[PBEsol ΔSCF on r²SCAN+rVV10 geometries] pristine monoclinic ZrO2(-111), surface Zr atom (bonded to 6 O, and to S of the adsorbate; 1.1 Å below the adsorbate-free surface's top heavy atom) beside intact adsorbed H2S, 0.75 nm⁻² coverage (remark: its lab check passed, but had no case like this; its calibration, in a metal, may not carry over; at best metastable, as a reacted form is lower; less sure for a transition metal in a compound): Zr 3d5/2 core-level binding energy (CLBE, from the surface's pre-adsorption vacuum level, aligned to one measured peak) = 186.56 eV
[PBEsol ΔSCF on r²SCAN+rVV10 geometries] hydroxylated (001) surface of monoclinic HfO2 with 7.6 bridging OH groups per nm², Zr atom (in C11H24N3Zr; bonded to 3 N and 2 C, and to 2 O of the surface) of reacted ZrCp(NMe2)3 (turned into C11H24N3Zr (with H from the slab, on Hf and O)), 0.95 nm⁻² coverage (remark: its lab check passed, but had no case like this; its calibration, in a metal, may not carry over; other products may be lower; less sure for a transition metal in a compound): Zr 3d5/2 core-level binding energy (CLBE, from the surface's pre-adsorption vacuum level, aligned to one measured peak) = 185.66 eV
[HSE06 ΔSCF on r²SCAN+rVV10 geometries] bare amorphous Al2O3, Zr atom (bonded to 4 Cl, and to 2 O of the surface) of intact adsorbed ZrCl4, coverage 0.90 per nm² (remark: its lab check passed, but had no case like this; one small patch, and a learned potential made the glass; its calibration, in a metal, may not carry over; at best metastable, as a reacted form is lower; less sure for a transition metal in a compound): Zr 3d5/2 core-level binding energy (CLBE, from the surface's pre-adsorption vacuum level, aligned to one measured peak) = 188.46 eV